Formula, Symmetry, System, Method, Remark, Result
PrVO4, I41/amd, -, HSE06, 4f moments left out, total magnetic moment per atom 0.0 μ_B/atom
Ga2MoO6, No. 60, -, r2SCAN, -, mass per unit volume 5.52 g/cm^3; decomposition energy (negative if stable) 60 meV atom⁻¹; cohesive energy (E_coh) 5.17 eV atom⁻¹
GeSb2S7, No. 2, -, r2SCAN+rVV10, -, V/N 30 Å3/atom
Ru3Au5, Cmmm, -, r2SCAN, -, maximum magnetic moment on an individual atom 1.68 μ_B; magnetization 0.00 T; absolute DOS spin polarization at E_F 0.00 %; FM stabilisation energy against the most favourable competing order -35 meV per magnetic atom
Sc3ZrN, R3m, -, r2SCAN, -, V/N 19 Å3/atom
TbInSiO5, No. 14, -, r2SCAN, -, mass per unit volume 5.85 g/cm^3; decomposition energy (negative if stable) 58 meV atom⁻¹
Sr3MnO5, No. 15, -, r2SCAN+U, -, formation enthalpy -2.8 eV atom⁻¹
Mn4SiO10, No. 136, -, r2SCAN+U, -, energy gain of the most stable altermagnetic configuration over the lowest non-altermagnetic one -6.2 meV per magnetic atom
Zr2Cr3Si5, No. 128, -, r2SCAN, -, total magnetic moment per atom 0.0 μ_B/atom
Co2TaO5, No. 2, -, r2SCAN+U, -, formation enthalpy -2.0 eV atom⁻¹
Rb6MgSi8, No. 205, -, HSE06, -, calculated minimum vertical gap between the valence and conduction bands 2.51 eV; calculated E_gap with SO coupling 2.46 eV
LaHfSbO6, No. 15, -, r2SCAN+rVV10, -, total magnetic moment per atom 0.0 μ_B/atom
ordered Ta0.5Nb0.5Ru, No. 139, -, r2SCAN, -, mass per unit volume 12.55 g/cm^3; cohesive energy (E_coh) 7.04 eV atom⁻¹; D(E_F) 1.006 per eV per atom
Li16FeTi6NbSi8O39(O2), No. 6, -, HSE06, -, calculated band-gap energy 3.3 eV
ordered MnSe0.5S0.5, No. 51, -, HSE06, -, calculated band-gap energy 2.8 eV
AgCuSb2Te2S2, Pmn21, -, vdW-DF3-opt2, -, mass per unit volume 5.76 g/cm^3; decomposition energy (negative if stable) 62 meV atom⁻¹
Sr2AlSbO5, No. 2, -, r2SCAN, -, V/N 16 Å3/atom
SrRu2Te5, No. 31, -, r2SCAN, the magnetic order is undecided, total magnetic moment per atom 0.1 μ_B/atom
triphosphorus pentanitride (P3N5), No. 14, (10-1) slab, r2SCAN, -, surface formation energy 0.8 J m-2
GaSnTaS5, P4/nmm, -, r2SCAN+rVV10, -, formation enthalpy -0.5 eV atom⁻¹
RaRhCuH6, No. 149, -, r2SCAN, -, calculated band-gap energy 0.7 eV
Cd3IrO6, Ia-3, -, r2SCAN, -, shear elastic modulus 45 GPa; elastic modulus 121 GPa
Cu4Fe2O5, No. 7, -, r2SCAN+U, -, V/N 14 Å3/atom
SrCo2NbN3, No. 129, -, r2SCAN, -, mass per unit volume 6.52 g/cm^3; decomposition energy (negative if stable) 228 meV atom⁻¹; cohesive energy (E_coh) 5.11 eV atom⁻¹; D(E_F) 0.42 per eV per atom